Simulation summary

rMS-RPBEl run on BaCoNiP₂ (I-4m2) finished: DOS near EF (about ±0.2 eV) = 0.839 states/eV per atom
DFT (r2SCAN) run on CuLuO₃ (R-3c) finished: E_form = -2.18 eV per atom
N12 run on Zr6TiC7 (C2/m), Hf substituting for Zr (site 1 of 3), 1 in 18 (remark: doubtful: it includes the strain energy of another functional's geometry) finished: substitutional energy = -0.23 eV
optPBE-vdW run on Mg₂Pd₃Sn₂ (R3m), (11-20) surface plane, 4.5 Å thin film (remark: doubtful: it includes the strain energy of another functional's geometry) finished: surface formation energy = 0.94 J m-2